DFT results

Cs$_{2}$TeCl$_{6}$(111) slab (Fm$\bar{3}$m), 5.8 Å thick layer by DFT (LDA) => surface energy γ 0.1 J/m²
PdNiSi$_{2}$(001) slab (P2$_{1}$/m), 5.9 Å thick layer by DFT-PBEsol (remark: doubtful: it includes the strain energy of another functional's geometry) => surface energy γ 2.0 J/m²
In3Ga4P5As2 (Cm) by HSE06@PBE => calculated largest E$_{g}$ near the Fermi energy 1.424 eV, calculated occupied-unoccupied gap 1.424 eV
LaPd2Sb2 (P4/nmm), (100) surface, 6.9 Å film by DFT-r2SCAN (remark: doubtful) => average DOS within approximately ±0.2 eV of the Fermi level 0.473 states/eV per atom